Crystal  Symmetry  System  Functional  Result  measured
B1 ScS  -  substitutional W on the Sc site, 1 in 16  HSE06  average DOS within approximately ±0.4 eV of the Fermi level 0.382 states/eV per atom  -
Al4Cu2Ag  I4mm  substitutional Zn on the Cu site (next to 8 Al and 4 Cu), 1 in 10  r²SCAN  average DOS within approximately ±0.4 eV of the Fermi level 0.327 states/eV per atom  -
A15 PtNb3  Pm-3n  substitutional W on the Pt site, 1 in 8  HSE06  average DOS within approximately ±0.4 eV of the Fermi level 0.741 states/eV per atom  -
AlMn  Pm-3m  -  OFR2  average DOS within approximately ±0.4 eV of the Fermi level 0.925 states/eV per atom; electron spin polarization in an energy window around E_F -71.25 %; maximum local spin moment 1.934 Bohr magnetons  AlMn (τ, P4/mmm): ordered moment = 1.94 μB (for Mn)
bcc Fe  Im-3m  -  LDA  average DOS within approximately ±0.4 eV of the Fermi level 1.034 states/eV per atom; electron spin polarization in an energy window around E_F 29.29 %; maximum local spin moment 1.990 Bohr magnetons  ordered moment = 2.2 μB (for Fe, polarized neutron diffraction)
D024 Pt3Ti  -  -  GGA-PBEsol  average DOS within approximately ±0.4 eV of the Fermi level 0.553 states/eV per atom  -
Ti4P3  I-43d  neutral interstitial P, 28-atom cell  r²SCAN  average DOS within approximately ±0.4 eV of the Fermi level 0.625 states/eV per atom  -
Sr2AuAl7  P4mm  neutral Al vacancy (site 4 of 5), 40-atom cell  r²SCAN+SOC  average DOS within approximately ±0.4 eV of the Fermi level 0.316 states/eV per atom  -